Formula; Method; Remark; Result; experimental value
MoNi4 on AlGaN2(10-10); r²SCAN; -; γ_int 2.03 J/m²; -
F-43m SiGe(110) on F-43m BeTe(110); HSE; not checked against measurements; "hole barrier from SiGe into BeTe 0.67 eV; electron barrier from BeTe into SiGe -0.68 eV"; -
WTeS/WSSe bilayer; r²SCAN+rVV10; -; "interfacial binding energy (Eb) 18.00 meV/Å^2; interlayer spacing 3.454 angstrom; interface dipole (ID) 0.077 eV"; -
P-6m2 MoP(10-10) on P4/nmm NaMgAs(001); r²SCAN+rVV10; this method failed a lab check: work of separation; interfacial work of separation 0.69 J/m²; -
PbBi2Te4/WSi2N4 bilayer; r²SCAN+rVV10; -; "interfacial binding energy (Eb) 16.17 meV/Å^2; interlayer spacing 3.534 angstrom; interface dipole (ID) 0.147 eV"; -
B6As(10-11)/Zn2V2O7(110) junction; r²SCAN+rVV10; -; "interfacial work of separation 2.46 J/m²; shortest distance across the interface 1.43 angstrom; dipole-induced potential shift at the interface 0.55 eV"; -
Ag3Al–a-HfSiO4 interface; r²SCAN with HSE06 band edges; "a learned potential made the glass; doubtful"; φBp 4.657 eV; -
a-Al2O3 on top of GaAs(100); r²SCAN with hybrid band edges; "a learned potential made the glass; this method failed its lab check"; "hole barrier from GaAs into Al2O3 3.61 eV; IPE threshold 3.51 eV"; the interface of GaAs with Al2O3: valence band offset 3.67 eV (GaAs's edge is the higher, film, HR-XPS core-level)